DFT results

## Nb3In on GaAs(001)
r2SCAN with HSE06 band edges results
remark: this method failed its lab check
electron Schottky barrier: 0.64 eV
hole Schottky barrier: 0.58 eV

## silver (111)/Sr2Sn (100) interface
r2SCAN+rVV10 with HSE06 band edges results
remark: this method failed a lab check: a barrier's change between two metals on one substrate
electron Schottky barrier: 0.21 eV
hole Schottky barrier: 0.32 eV